First-principles data

crystal	space group	theory	formation enthalpy [eV per atom]
Ga2Ru2LaB	P4/mmm	r2SCAN+rVV10	-0.68